Simulation summary

Compound	Space group	System	Method	Result
rocksalt ScS	-	+4.5% biaxial strain in the (111) plane	DFT (PBEsol)	density of electronic states g(E) within roughly 0.2 eV on either side of the Fermi level 0.505 states/eV per atom; ⟨vF⟩ 7.240 10⁵ m/s; strain-induced change in total energy 30.44 meV/atom; average in-plane normal stress (+ tensile, − compressive) 6.482 GPa
ordered Hf0.8Zr0.2C	R-3m	-	DFT (PBE)	lattice parameter along the a axis 3.295 angstrom; lattice parameter c 40.35 angstrom; ρ 11.36 g cm⁻³; mean NN distance 2.327 angstrom; distance from carbon to the closest atom in its first coordination shell 2.323 angstrom; d_max from C to its first coordination shell 2.346 angstrom
Li8SnO6	P6_3cm	-	DFT (PBE)	theoretical direct gap Eg,dir 2.756 eV
CsPbClI2	Pmmm	-	GW (G0W0@PBE)	theoretical energy band gap 3.60 eV